First-principles data

r²SCAN+D4 predicts that cristobalite-type PNO in I2_12_12_1, no. 24 (+1.6% strain along the [100] axis, no transverse cell relaxation) (remark: without LO-TO splitting) has a highest-frequency Γ mode without LO–TO splitting of 1285 1/cm. DFT (LDA) predicts that Ba2AgCuTe2F2 in P-4m2, no. 115 has a mean atomic volume of 22.2 A^3/atom. DFT-HSE06 predicts that RbCsZnO2 in I4mm, no. 107 has a calculated VBM–CBM gap of 3.34 eV. HSE12s gives CdLa3O in Pm-3m, no. 221 (+2% [110] uniaxial strain) (remark: without LO-TO splitting) a highest-frequency Γ mode without LO–TO splitting of 338 1/cm. SG4 predicts that BaCaAs2 in P-6m2 has a calculated VBM–CBM gap of 0.00 eV. DD-RSH-CAM gives CsLuS2 in P6_3/mmc, no. 194 a calculated smallest valence-to-conduction band gap at the same k-point of 4.544 eV. DFT-HSE06 predicts that Mo5RuAgAl in Pmm2, no. 25 has a mean atomic volume of 15.1 A^3/atom. PET-OMAD-S (machine-learned potential) predicts that ordered InAs0.8Sb0.2 in Imm2, no. 44 has a B0 of 50 GPa.